At the rev-vdW-DF2 level, NH2 adsorbed on TiN(111) terminated by a complete O layer on the sites of the next N layer (1.08 intact molecules per nm²) (remark: an idealized termination; a bond of the surface opens) shows a minimum N-Ti distance between adsorbate N and surface Ti of 1.88 angstrom.

At the optB88-vdW level, pyridine adsorbed on bare C54-TiSi2(001) (0.64 intact molecules per nm²) (remark: the thin slab distorts; the surface is metastable, as it has a lower form) shows a minimum N-Ti distance between adsorbate N and surface Ti of 2.30 angstrom.